Calculated properties

gas-phase reaction AlMe2(NiPr2) → AlHMe2 + iPrN=CMe2 / transition-state theory on PBE0-D3(BJ) (remark: not checked against measurements; the saddle lies below the separated products) / log10 of the high-pressure rate constant in s⁻¹ (200 °C): -0.5 / log10 of the high-pressure rate constant in s⁻¹ (300 °C): 1.9
gas-phase reaction Lu(OMe)3 → LuH(OMe)2 + HCHO / transition-state theory on CCSD(T)//PBE0-D3(BJ) (remark: not checked against measurements; the saddle lies below the separated products) / log10 of the high-pressure rate constant in s⁻¹ (200 °C): -9.1 / log10 of the high-pressure rate constant in s⁻¹ (300 °C): -4.2 / log10 of the high-pressure rate constant in s⁻¹ (400 °C): -0.8